Calculations on Rh₅SnTi₂ in Pbam, no. 55 with r2SCAN yield an rms Fermi velocity of 3.38 10⁵ m/s, an ω_p,a of 2.79 eV, an intraband plasma frequency for b-axis polarisation of 1.91 eV and an ω_p (E ∥ c) of 3.38 eV.